Crystal	Space group	System	Method	Remark	Result
O3 adsorbed on bare ZrN(100)	-	coverage 0.73 per nm², reacted: split into 3 × O (on Zr), 2 O-O bonds opened	vdW-DF2	the same calculation in r2SCAN+rVV10 missed its lab check; other products may be lower	reactive adsorption energy E_ads vs. gas-phase adsorbate (more negative = stronger binding) -13.90 eV
hydroxylated (001) surface of monoclinic ZrO2, bearing 7.5 bridging OH groups per square nanometre	-	reaction O-H* + HfCl4 → O-HfCl3* + HCl (first ligand exchange), 1.07 nm² simulation cell	ωB97M-V//r2SCAN+rVV10	r2SCAN+rVV10 missed its lab check on barriers; a higher saddle may lie on the way; a lower path may exist; the saddle covers only a later part of the step; the saddle covers only part of the step	Eb,rev referenced to the adsorbed products 0.66 eV
α-quartz silica	-	C(O)-Mg(Si), charge-state-specific ground-state geometry	HSE06	the supercell may bias an open shell's anisotropy; depends on the cell's size; not checked against measurements	formation energy change ΔE_form at the VBM for defect charge -1 and a -1.5% hydrostatic change in cell volume 2 meV; formation energy change ΔE_form at the VBM for defect charge -1 and a +1.5% hydrostatic change in cell volume 8 meV; strain-induced shift in formation energy under -2% in-plane biaxial strain on (001), q = -1, EF = E_VBM -127 meV; strain-induced shift in formation energy under +2% in-plane biaxial strain on (001), q = -1, EF = E_VBM 210 meV; change in defect formation energy at -1% strain under uniaxial stress along [100] for charge state -1, most favorable orientation, Fermi level at the VBM -123 meV; change in defect formation energy at +1% strain under uniaxial stress along [100] for charge state -1, most favorable orientation, Fermi level at the VBM -83 meV
the aqueous cleavage of the Si-N bond of Si(CH3)2(NH2)-NHSiH3 (a cluster model of SiCN) by H2PO4⁻	-	3 further explicit waters, etchant at 1 mol/L, associative path	PBE0-D3(BJ)/SMD//B3LYP-D4	this method missed its lab check	ΔG of the reactant complex vs. separated reactants (25 °C) -0.8 kJ mol⁻¹; G(TS1) − G(separated reactants) for Si–O formation at 25 °C 43.1 kJ mol⁻¹; G_rel of the 1st intermediate (adduct, T = 25 °C, referenced to separated reactants) 0.3 kJ mol⁻¹; Gibbs free energy change from the isolated reactants to the second transition state (hydrogen transfer) at 25 °C 12.4 kJ mol⁻¹; relative Gibbs energy of the adduct INT2 (25 °C, separated reactants as zero) -3.9 kJ mol⁻¹; Gibbs energy ΔG of the Si–N bond-breaking transition state TS3 at 25 °C referenced to infinitely separated reactants 2.8 kJ mol⁻¹
amorphous oxide with a metal composition of In:Ga:Zn = 4:1:1	-	metal with a share of the trapped electrons at an O vacancy holding one H (charge -1; with two electrons trapped on metals)	r2SCAN	such values missed their lab check, which had only other elements; a learned potential made the glass; most sites may ionize in a larger cell; some sites aren't minima in HSE06; some sites include a lasting rearrangement of the glass; most sites are probably less stable than at charge +1	size of the quadrupole coupling C_Q of ¹¹⁵In, mean over the 4 sites where it's bonded to 4 O and 1 H 192 MHz; ¹¹⁵In NMR quadrupolar coupling magnitude abs(C_Q), averaged over the 4 sites with 5 In–O bonds each 200 MHz
dimerized Si(100) slab (2×1 reconstruction, one terminal H per dimer atom)	-	band of the bend of CH bonded to two C and Ru (mixed with the C-C stretch of CH bonded to two C and Ru; the 4th highest in wavenumber of 6 such; 2 modes per cell) at the reacting site after the step Si-H* + RuCp2 → Si-Ru(C5H5)* + CpH, slab model with a cell area of 1.2 nm²	rev-vdW-DF2	not checked against measurements; the product may have lower forms	out-of-plane IR intensity per cell 2.4 km/mol
interstitial H near the interfaces of ZrO2 on an interfacial SiO2 layer on Si(001)	-	1.4 Å into the amorphous ZrO2 from interface 3, the second interface of SiO2 with ZrO2, bonded to 1 O at charge +1, bonded to 2 Zr at charge -1, Fermi level at the VBM of Si, against H2 molecules	HSE06	one site in one model; the H stays a proton, with its electrons on the stack's own atoms; not checked against measurements	formation energy (q = 0) 0.95 eV
H in place of one Ti atom 0.2 Å below the TiN(100) surface	-	H sits at the side of the vacancy, whose formation is included	r2SCAN+rVV10 on rescaled rev-vdW-DF2 geometries	the same calculation in rev-vdW-DF2 missed its lab check on pure metals; reference state: run without spin, though it may be magnetic	segregation energy relative to the equivalent site 4.2 Å below the surface (negative if this site is favored) -0.40 eV
Cu at the Σ5 CSL twist boundary on the (001) plane of fcc Al	-	solute in place of Al, solute density per area 1.25 nm⁻²	r2SCAN + Landauer transport	this method missed its lab check on pure metals' clean boundaries; the solute changed the boundary's structure; may not be converged	added area-specific resistance vs. the undoped boundary 0.002 fΩ m²; RA 0.284 fΩ m²; mean electron reflectivity 29.4 %; Landauer conductance divided by cross-sectional area 1.035 ×10¹⁵ S/m²
bare Au(111)	-	ordered monolayer of the phosphonic acid C6H7O3P (R-PO(OH)2 → RPO3* + H2, R = phenyl), 3.92 molecules per nm², 2 per cell	optB88-vdW on rev-vdW-DF2 geometries	not checked against measurements; noisy by about 0.05 eV; without the herringbone reconstruction	bare-surface work function Φ0 5.51 eV
aqueous [VO(C6H4O2)(H2O)3]	-	distorted octahedral, doublet, ligand bound by 2 phenolic O; ligand, in any protonation state: catecholate	B3LYP-D4/C-PCM with no outer waters	-	O–H bond length for the most positively charged H 0.972 angstrom; E_ZPE 431.7 kJ mol⁻¹; co-ordination number of the vanadium centre 6
wurtzite AlN	P63mc	Ru on Al's site, charge 0, spin 1/2, about C1 symmetry	DD-PBE0 on HSE06 geometries	-	sum of Al atomic spin populations 0.07 electrons; sum of N atomic spin populations 0.23 electrons; sum of Ru atomic spin populations 0.69 electrons
amorphous oxide with a metal composition of In:Ga:Zn = 5:1:6	-	Ga atom (bonded to 5 O; 3.39 Å from the defect) at an O vacancy holding one H (charge -1; as H on metal; the missing O was bonded to 2 In and 2 Zn; nearest metals Zn at 1.8 Å, In at 1.9 Å, In at 1.9 Å, Zn at 2.5 Å and Zn at 3.1 Å)	LAK on r2SCAN geometries	such values missed their lab check; a learned potential made the glass; the structure isn't a minimum in HSE06; metals trap two of the electrons, and in HSE06 such forms are almost never as stable as charge +1	NQCC C_Q for Ga-71 -26.5 MHz
cassiterite (tin dioxide)	-	Ag(Sn), spin magnetic moments of 0 and 1 μB in charge states +1 and 0, respectively	HSE06 + one-dimensional multiphonon theory	the carrier changes its orbital on the way; other routes probably dominate; such values missed their lab check badly, and real capture can be far faster	direct multiphonon-emission cross section for valence-band hole capture at room temperature, q = 0 6.9e-19 cm²; direct multiphonon-emission cross section for valence-band hole capture at 150 K, q = 0 1.1e-18 cm²; direct multiphonon-emission cross section for valence-band hole capture at 450 K, q = 0 5.2e-19 cm²; hole capture coefficient Cp at room temperature by direct multiphonon capture, initial charge state 0 6.9e-12 cm³/s; apparent activation energy Eσ for hole capture at charge 0, from the cross-section near 300 K -0.02 eV
Ge_Al at the Σ3 (111)[1-10] STGB in CsCl-type RuAl	-	Γ = 1/0.62 atoms/nm²	r2SCAN	not checked against measurements	E_seg at the most stable segregation site, relative to a substitutional site in bulk RuAl (negative if bound) -0.01 eV
β-Si3N4(0001) with 6.0 Si-H and 6.0 NH per nm²	-	etch step (*N)2(*NH)SiH + HF(g) + HF(g) → (*N)2SiHF···*NH2 + HF(g) (HF adding across the Si-N back bond (to *NH), with a second HF as the proton's relay), 1.50 nm² cell	transition-state theory on RPBE//r2SCAN+rVV10	r2SCAN+rVV10 missed its lab check on barriers; the products lie above the transition state	log10 of the forward rate constant (s⁻¹) at 25 °C, starting from the adsorbed reactant -2.3; log10 of the forward rate constant (s⁻¹) at 250 °C, starting from the adsorbed reactant 3.7; log10 of the forward rate constant (s⁻¹) at 600 °C, starting from the adsorbed reactant 6.9